DFT results

At the MS-B86bl level, copper sulfide (Cu4S3) (I4_1/amd) (remark: doubtful: it includes the strain energy of another functional's geometry) shows a formation energy of 0.06 eV/atom.